With r²SCAN, we obtain for Ru$_{Mg}$ in ordered Mg$_{0.5}$Zn$_{0.5}$O in No. 26 (an ordered alloy) a r$_{min}$(Ru–O), charge state q = +3 of 1.82 angstrom, a Ru displacement from the ideal lattice site, charge state +3 of 0.36 angstrom, a r$_{min}$(Ru–O), charge state q = +2 of 1.90 angstrom, a Ru displacement from the ideal lattice site, charge state +2 of 0.30 angstrom, a r$_{min}$(Ru–O), charge state q = +1 of 2.07 angstrom and a Ru displacement from the ideal lattice site, charge state +1 of 0.02 angstrom. Calculations on Ru$_{i}$ in Al$_2$MgO$_4$ spinel with r²SCAN (remark: this charge state isn't settled) yield a r$_{min}$(Ru–O), charge state q = 0 of 2.06 angstrom.